DFT results

CuSi₂P₃ (space group Cc) | r2SCAN+rVV10 | G-modulus 66 GPa | E-modulus 165 GPa
intermetallic ZrHg (space group P4/mmm) | r²SCAN | bulk elastic modulus 111 GPa
Rb₂InGe₄As₇ (space group Cm) | Boltzmann equation in the hybrid HSE06 (remark: k-mesh untested) | HSE06 lattice thermal conductivity κ_lat at 300 K, averaged over x, y and z 1.26 W/m·K
chalcopyrite ZnSiAs₂, start: r²SCAN | GW (G0W0@r2SCAN) | calculated bandgap 1.91 eV; vs experiment: band gap 1.74 eV
Hf4AlP (space group I422) | r²SCAN | cell volume per atom 18.8 Å³/atom
BaAg₂GeS₄ (space group I4̄2m) | HSE06 | E_form -0.91 eV per atom
neodymium thorium phosphide Nd₅Th₃P₈ (space group R3̄m) | r2SCAN+rVV10 | density ρ 6.81 g cm⁻³ | energy relative to competing phases 1 meV/atom | electronic density of states at the Fermi level N(E_F) 0.32 per eV per atom
AlGeO3 (space group P-31m) | r²SCAN | lattice thermal conductivity along the most conductive direction at 300 K (BTE, r2SCAN) 50.53 W/m·K
thortveitite-type Er₂Si₂O₇ | r²SCAN | lattice thermal conductivity along the most conductive direction at 300 K (BTE, r2SCAN) 10.98 W/m·K
zirconium gallium carbide Zr₃GaC (space group Pm3̄m) | r²SCAN | transport spin polarisation P_t (negative for minority spin) 0.00 % | smallest principal plasma frequency 3.42 eV | largest principal value of the plasma frequency tensor 3.42 eV | electron mean free path–resistivity product λρ_0 18.5 10⁻¹⁶ Ω m² | ρλ along the best axis 18.5 10⁻¹⁶ Ω m² | product of bulk resistivity and mean free path along the least favourable axis 18.5 10⁻¹⁶ Ω m²
vanadium telluride VTe₂ (space group P3̄m1) | r2SCAN+rVV10 | density ρ 6.57 g cm⁻³ | energy relative to competing phases 105 meV/atom | atomization energy per atom 3.73 eV per atom | electronic density of states at the Fermi level N(E_F) 0.57 per eV per atom
magnesium mercury sulfide Mg₄HgS₅ (space group R3m), temperature: 300, mass of: Hg, mass: 24.3 | Boltzmann equation in the hybrid HSE06, with Hg's mass set to 24.3 | ⟨κ_l⟩ (300 K, BTE, HSE06, one element assigned a different mass) 13.57 W/m·K | largest principal value of the HSE06 BTE lattice thermal conductivity tensor at 300 K after mass substitution on one element 15.67 W/m·K | lattice thermal conductivity along the least conductive direction at 300 K (BTE, HSE06, atomic mass of one element changed) 9.35 W/m·K | HSE06 BTE anisotropy factor of κ_lat (max/min over directions) at T = 300 K with the mass of one atomic species changed 1.68 | isotopically pure κ_lat at 300 K (orientational average, phonon BTE, HSE06, mass substitution on one element) 13.99 W/m·K | phonon ⟨Γ/ω⟩ at 300 K (HSE06, BTE, modified mass for one element) 1.50 %
calcium tin selenide Ca₃SnSe₄ (space group R3̄m) | optB86b-vdW | density ρ 4.38 g cm⁻³ | energy relative to competing phases 23 meV/atom
intermetallic HfHg₆ (space group P4/mmm), (100) surface plane | r²SCAN (remark: perhaps lowered by a distortion) | surface energy σ 0.50 J m⁻²
intermetallic Sr₂CaSn₅ (space group Cmcm) | r²SCAN | ξ_0 (clean limit, r2SCAN) 829 nm | intrinsic London penetration depth calculated with r²SCAN 85 nm | twice the first moment of the Eliashberg function α²F(ω) 58.2 meV² | r2SCAN logarithmically averaged phonon energy ħω_log 9.3 meV
Ni₃(AsO₄)₂ (space group Cmce), (131) surface plane | r2SCAN+U+rVV10 | surface energy σ 1.42 J m⁻²
strontium ruthenium oxide Sr₄Ru₃O₁₂ (space group Pmn2₁) | time-dependent r2SCAN | position of the main maximum of −Im(1/ε) in TD-DFT 31.1 eV
neodymium zinc oxide Nd₃ZnO (space group Cmcm) | r²SCAN | E_p,mid/E_p,max of the three principal plasma energies 0.87 | fraction of incident solar radiation absorbed by a flat surface 42 % | light transmittance τ_v of a layer of thickness 10 nm under daylight illumination 32 % | plasmonic quality factor −ε_1/ε_2 at 633 nm 0.40 | R at 633 nm 61 % | reflectance contrast between polarisations at 633 nm 8 points
yttrium scandium oxide YScO₃ (space group Pnma) | r2SCAN, of the electrons alone, at long wavelengths | refractive index 2.085 | birefringence Δn 0.053
yttrium gallium oxide Y₅Ga₂O₂ (space group Imma), (010) surface plane | r²SCAN | surface energy σ 1.01 J m⁻²
V₂SiO₅ (space group I4₁/amd) | r²SCAN | E_form -2.79 eV per atom
zirconium germanide ZrGe₂ (space group Cmcm) | linear response in PBEsol | λ 0.30
Nb₄GeC₂ (space group Cmcm) | r²SCAN | mean interband contribution to Im ε between 800 and 2500 nm 46.7 | mean absorption cross section per unit volume of a small sphere in water at wavelengths from 700 to 1350 nm 4.1 μm² per μm³ | mean absorption cross section per unit volume of a small sphere in water at wavelengths from 400 to 700 nm 13.6 μm² per μm³
yttrium zinc antimonide Y₅Zn₂Sb (space group I4/mcm) | r2SCAN, for the best-conducting or the mean polarisation (remark: above a zero of ε1 at 0.20 eV that is too damped to count) | lowest plasmon excitation energy (polarization-averaged or polarized along the best-conducting direction) 13.29 eV